formula, space group, functional, L*, CIELAB red-green coordinate a*, CIELAB b*, chroma C*
GaPd2Ca5, "I4/mcm, no. 140", r2SCAN meta-GGA, 81, 4, 1, 4
Ag4AuSb, Pm, r2SCAN meta-GGA, 87, -1, 7, 7
RhIr2Zn8, Immm, r2SCAN meta-GGA, 79, 1, 3, 3
AlZn3Sc2, "P63/mmc, no. 194", r2SCAN meta-GGA, 79, -2, 11, 11
Sc2RuCu, P4/mmm, r2SCAN meta-GGA, 75, 1, 5, 5
5H-AlCaSi, "P-6m2, no. 187", r2SCAN meta-GGA, 70, -2, -1, 3
La7SiBi2N2, "I4/mmm, no. 139", r2SCAN+rVV10, 68, -2, 0.00, 2
PtSc2Si, "P21/m, no. 11", r2SCAN meta-GGA, 78, -2, 9, 10
Ca4RhPd2, R-3m, r2SCAN meta-GGA, 84, -4, 9, 10
In3AgCu2Mg3, "P-62m, no. 189", r2SCAN meta-GGA, 92, -2, -1, 2
CoSb2, Pnnm, r2SCAN meta-GGA, 79, -2, -1, 2
TiCu2Te3, "C2/m, no. 12", r2SCAN meta-GGA, 71, 0.00, 1, 1
PdAu2Sn4, R-3m, r2SCAN meta-GGA, 88, -1, 1, 2
Sn2AgSe4, "I-4, no. 82", r2SCAN+rVV10, 65, -11, 0.00, 11
ZrNbCo, Fmmm, r2SCAN meta-GGA, 82, 3, 2, 3
AlPt2Mg3Y3, "P-62m, no. 189", r2SCAN meta-GGA, 82, -2, 4, 5
Pd3Sr2Sb3, "Immm, no. 71", r2SCAN+rVV10, 69, 3, -2, 4
GaHfPd2, "P63/mmc, no. 194", r2SCAN meta-GGA, 65, -2, -13, 13
Zn3Ir2La3, "Cmcm, no. 63", r2SCAN meta-GGA, 78, 0.00, 1, 1
PtRuScY, "P4mm, no. 99", r2SCAN meta-GGA, 77, 3, 10, 10
AlWIr2, "P4/mmm, no. 123", r2SCAN meta-GGA, 80, -4, -1, 4
AuAgCu2, "Fm-3m, no. 225", r2SCAN meta-GGA, 88, 2, 12, 12
In2AuMg2, "I4/mmm, no. 139", r2SCAN meta-GGA, 95, 1, 1, 1
Rh7Tm4Ge6, "Im-3m, no. 229", r2SCAN meta-GGA, 80, -3, 9, 10
Pt3Ti5O, "P63/mcm, no. 193", r2SCAN meta-GGA, 77, 6, 0.00, 6
SnZn2Cu6, "C2/m, no. 12", r2SCAN meta-GGA, 87, 1, 5, 5
ZnPt14Nb, "P4/mmm, no. 123", r2SCAN meta-GGA, 88, -1, 4, 4
La2NiPt3Zn4, P-4m2, r2SCAN meta-GGA, 78, 6, 4, 7
SnPd6Mo, "P4/mmm, no. 123", r2SCAN meta-GGA, 85, -2, 4, 4
RhLaAs, "P63/mmc, no. 194", r2SCAN meta-GGA, 72, 1, 3, 4
Zn4AuCu, "C2/m, no. 12", r2SCAN meta-GGA, 91, -1, 11, 11
Zr5Hf2Sc2, "C2/m, no. 12", r2SCAN meta-GGA, 78, 3, 4, 5